Calculated properties

crystal & symmetry & case & theory & remark & result \\
\hline
baddeleyite-type HfO$_2$ & - & S–H complex ($\mathrm{S_{O}}$–$\mathrm{H_{i}}$) & HSE06 hybrid DFT & S_O–H_i(+7) is lower with its parts further apart; S_O–H_i(+7) may not be converged; a level of S_O–H_i may be missing; shallow levels aren't counted & max. stable charge state 7 e \\
rhombohedral ZnTiF$_6$ & R$\bar{3}$, rhombohedral & O atom occupying a F lattice site & r2SCAN with HSE06 band edges & - & zero-phonon line for electron capture in charge state 0 3.29 eV; structural relaxation energy after a defect of charge 0 captures an electron 2.01 eV; ⟨ħω⟩ (e⁻ capture, initial q = 0) 57 meV; lower limit of the Huang-Rhys parameter for electron capture at q = 0 35.2; classical electron capture barrier for charge state 0 0.20 eV; peak photon energy emitted if electron capture by the 0 charge state is radiative 1.28 eV \\
anti-Ruddlesden–Popper Ca$_4$Bi$_2$O & - & neutral Bi-site vacancy, Bi-rich conditions & r2SCAN+rVV10 & - & formation energy E$_f$ 4.1 eV \\
orthorhombic CaAg & Cmcm, orthorhombic & (010) facet, outermost layer Ca, subsurface Ag & r2SCAN meta-GGA & - & change in distance of the outermost Ca atoms from the slab midplane on relaxation -0.05 Å \\
beta-Si$_3$N$_4$ & - & O–P complex ($\mathrm{O_{N}}$–$\mathrm{P_{Si}}$) & r2SCAN meta-GGA & - & binding energy E$_b$ ($\mathrm{O_{N}}^{+}$ + $\mathrm{P_{Si}}^{+}$ -> ($\mathrm{O_{N}}$-$\mathrm{P_{Si}}$)$^{2+}$, energy released on pairing) -1.28 eV \\
orthorhombic Cu$_3$P$_4$S$_3$Br$_3$ & Pnma, orthorhombic & Te atom occupying a Br lattice site, Wyckoff position 8d at (0.2, 0.05, 0.84), chemical potentials set by the host's decomposition phases & r2SCAN with HSE06 band edges & - & defect formation enthalpy with the Fermi energy at midgap 1.02 eV \\
Ca4GeN4 & P21/c & Li on Ca's site, site 4e at 0.42 0.24 0.46, in the growth that favours it most & r2SCAN with HSE06 band edges & - & formation energy at the VBM for charge state +3 0.01 eV; formation energy at the VBM for charge state +2 0.81 eV; formation energy at the VBM for charge state +1 1.92 eV; formation energy at the VBM for charge state 0 1.95 eV; formation energy at the VBM for charge state -1 2.63 eV \\
orthorhombic PrPt & Cmcm, orthorhombic & (110) facet, outermost layer Pt, subsurface Pr & r2SCAN meta-GGA & - & surface energy 1.1 J/m² \\
Hf2Si & I4/mcm & (101) surface, ending in Hf over Si & r2SCAN meta-GGA & - & surface energy 2.3 J/m² \\
tetragonal V$_5$As$_4$ & I4/m, tetragonal & (100) facet, outermost layer As, subsurface V & r2SCAN meta-GGA & - & half the trace of the surface stress tensor (tensile positive) -0.1 N/m \\
orthorhombic SnTe & Pnma, orthorhombic & Sb atom occupying a Te lattice site, at the chemical potential limit most favorable to the defect & r2SCAN+rVV10 with HSE06 band edges & - & defect formation enthalpy with the Fermi energy at midgap 0.39 eV \\
trigonal CsCu$_3$S$_2$ & P$\bar{3}$m1, trigonal & (0001) facet, outermost layer a half-occupied layer of Cs, subsurface S & r2SCAN+rVV10 & - & half the trace of the surface stress tensor (tensile positive) 0.0 N/m \\